Simulation summary

Hf3TiC2N2 (space group C2/m), neutral missing hafnium atom (VHf) (site 3 of 4), relative to the pure elements, supercell of 48 atoms | rev-vdW-DF2 (remark: doubtful: it includes the strain energy of another functional's geometry) | energy of formation: 3.2 eV